Calculated properties

1. a-InGaZnO4 (cooling rate 270 K/ps), Zn atom (bonded to 4 O at 1.89 to 1.99 Å), undefected host, quenched structure no. 2: HSE06 on r2SCAN geometries (remark: such values missed their lab check; a learned potential made the glass) quadrupole coupling C_Q of ⁶⁷Zn 20.8 MHz